Cr2Rh3 in I4/mmm was studied in OFR2, where its mean density of states in a window of roughly ±0.2 eV centred on EF equals 0.980 states/eV per atom.
Within DFT (LDA), tetragonal Ni6SiSb in #123 is found to have a mean density of states in a window of roughly ±0.2 eV centred on EF of 0.520 states/eV per atom.
Within TASK, SnMo2Se4Te2 in P3m1 is found to have a mean density of states in a window of roughly ±0.2 eV centred on EF of 0.178 states/eV per atom.
Within DFT-r2SCAN, L21 MnCo2Al (-1.5% biaxial strain parallel to (001)) is found to have a mean density of states in a window of roughly ±0.2 eV centred on EF of 0.636 states/eV per atom, an average Fermi velocity of 2.254 10⁵ m/s, a degree of spin polarisation around EF of -4.66 % and a largest local spin magnetic moment μ_spin of 3.081 μB.
Within DFT-r2SCAN, cubic Ca6Zn2N in #225 (remark: doubtful) is found to have a mean density of states in a window of roughly ±0.2 eV centred on EF of 0.754 states/eV per atom.
tetragonal ZrTaRu2 in #123 (uniaxial [100] strain of +1.2%) was studied in DFT-HSE06, where its mean density of states in a window of roughly ±0.2 eV centred on EF equals 0.607 states/eV per atom, its average Fermi velocity equals 4.413 10⁵ m/s, its E(ε) − E(0) equals 3.080 meV/atom and its stress along the uniaxial loading direction (positive for tension) equals 4.426 GPa.
tetragonal TiPt3Zn2 in #123 was studied in DFT-PBEsol, where its mean density of states in a window of roughly ±0.2 eV centred on EF equals 0.571 states/eV per atom.
Ti2CoPt2CuAl2 in P-4m2 was studied in N12 (remark: not the ground state), where its mean density of states in a window of roughly ±0.2 eV centred on EF equals 0.510 states/eV per atom, its degree of spin polarisation around EF equals -13.14 % and its largest local spin magnetic moment μ_spin equals 1.377 μB.